First-principles data

* ordered SnZrS₃.₅Se₀.₅ (P3m1, trigonal): rev-vdW-DF2 formation energy -1.07 eV per atom
* Cr₂Fe (P3̄m1, trigonal): AM05 net magnetic moment 0.69 μB per atom